Calculated properties

Compound, Symmetry, System, Method, Energy of formation [eV]
trigonal Pt₅S₄Se₃Te₃, #156, "neutral tellurium antisite on the selenium site (Te_Se) (site 1 of 3), 45-atom supercell, referenced to the pure elements", rVV10, 0.19
orthorhombic SnSi₅C₆, #25, "neutral tin vacancy (V_Sn), 48-atom supercell, referenced to the pure elements", PBEsol, 4.70